With DD-RSH-CAM, we obtain for Si_{i} in AlN (aluminum nitride) (remark: the guest may have taken a host atom's site) a distance from the Si atom to its nearest neighbour, N (charge +4) of 1.68 Å.